DFT results

* PdCaSi₃ (Cmmm, #65): optB86b-vdW DOS near E_F (about ±0.2 eV) 0.325 states/eV per atom
* Co₅Si₃ (Cmmm, #65), same cell size and shape as Co₅Ge₃: PBEsol DOS near E_F (about ±0.2 eV) 0.646 states/eV per atom, spin polarization around the Fermi energy -3.06 %, maximum site-projected spin moment 0.471 μB, magnetocrystalline anisotropy energy E_MCA (positive favors an easy axis) 0.013 meV/atom, magneto-crystalline anisotropy energy (MAE) per volume (positive values favour an easy axis) 0.189 MJ/m³, orbital part of the moment on the most strongly magnetic element 0.010 μB
* Al2W3 (R-3m): HSE06 DOS near E_F (about ±0.2 eV) 0.273 states/eV per atom
* AlCoIrMn (P4/nmm, #129), [001] axis strained uniaxially by +2.4%: rVV10 DOS near E_F (about ±0.2 eV) 0.688 states/eV per atom, spin polarization around the Fermi energy 82.26 %, maximum site-projected spin moment 3.051 μB, magnetocrystalline anisotropy energy E_MCA (positive favors an easy axis) 0.300 meV/atom, magneto-crystalline anisotropy energy (MAE) per volume (positive values favour an easy axis) 3.641 MJ/m³, orbital part of the moment on the most strongly magnetic element 0.064 μB
* C49 zirconium disilicide: r2SCAN+rVV10 DOS near E_F (about ±0.2 eV) 0.229 states/eV per atom
* Zr₃O (R3̄c, #167), [112̄0] axis strained uniaxially by +1.5%: LDA DOS near E_F (about ±0.2 eV) 0.452 states/eV per atom, strain energy 1.722 meV/atom, uniaxial normal stress (compression negative) 2.106 GPa
* ordered PtSn₀.₅Si₀.₅ (P2₁/m, #11): LDA DOS near E_F (about ±0.2 eV) 0.335 states/eV per atom
* AlCo₃Mn₂ (Cmmm, #65), [001] axis strained uniaxially by -1%: PBEsol DOS near E_F (about ±0.2 eV) 0.446 states/eV per atom, spin polarization around the Fermi energy 89.11 %, maximum site-projected spin moment 2.644 μB, strain energy 0.718 meV/atom, uniaxial normal stress (compression negative) -1.926 GPa
* Fe₅Co (Amm2, #38): r²SCAN DOS near E_F (about ±0.2 eV) 0.994 states/eV per atom, spin polarization around the Fermi energy -75.22 %, maximum site-projected spin moment 2.602 μB
* Ti₂WSi₂C₅ (R3m, #160): LDA DOS near E_F (about ±0.2 eV) 0.340 states/eV per atom
* NiCo₃Fe₃ (I4mm, #107): r²SCAN DOS near E_F (about ±0.2 eV) 0.664 states/eV per atom, spin polarization around the Fermi energy -61.88 %, maximum site-projected spin moment 2.911 μB
* Zn₅Cu (Cmmm, #65): AM05 DOS near E_F (about ±0.2 eV) 0.300 states/eV per atom
* Ag₅ZrMg₄ (P4/mmm, #123), (110) biaxial strain, ε = -0.5%: LDA DOS near E_F (about ±0.2 eV) 0.482 states/eV per atom
* TaSe₂ (tantalum diselenide) (R3̄m, #166), [11̄00] axis strained uniaxially by +0.8%: rev-vdW-DF2 DOS near E_F (about ±0.2 eV) 0.554 states/eV per atom, avg. Fermi velocity v_F 4.924 10⁵ m/s, strain energy 0.514 meV/atom, uniaxial normal stress (compression negative) 0.932 GPa
* CdAl₃La₄ (C2/m, #12): rev-vdW-DF2 DOS near E_F (about ±0.2 eV) 0.685 states/eV per atom
* PdFe₃Co₄ (P6̄m2, #187): LDA DOS near E_F (about ±0.2 eV) 1.717 states/eV per atom, spin polarization around the Fermi energy -6.77 %, maximum site-projected spin moment 2.173 μB